Computed values

[PET-OMat-S (machine-learned potential)] ordered CdSi0.5Ge0.5P0.5As1.5 in P1, same cell size and shape as Zn2SiGePAs3: lowest zone-center optical phonon frequency (negative if imaginary) = 30.42 1/cm
[RPA@r2SCAN] TiPdGe in P-6m2: formation energy per atom = -0.67 eV atom⁻¹
[BEEF-vdW] HfZr2Se6 in P-31m: formation energy per atom = -1.34 eV atom⁻¹
[PET-OMat-S (machine-learned potential)] PdAl in Pmmn (remark: without LO-TO splitting): ω_max(Γ) = 294 1/cm